Simulation summary

formula, symmetry, system, method, vertical distance above the unrelaxed step edge [Å], lateral offset from the unrelaxed step edge toward the lower terrace [Å], closest F-Cu contact [Å]
Cu, Fm-3m, "adsorbed atomic F on the (111) surface, unreconstructed, with the A step (close-packed, with a square microfacet), on the vicinal (557) surface with terraces 12.4 Å wide, one F per 7.6 Å of step, with F at the step, in an fcc hollow, bonded to 1 Cu of the step's edge and 2 Cu of the terrace", DFT-PBEsol, 1.38, -1.38, 2.03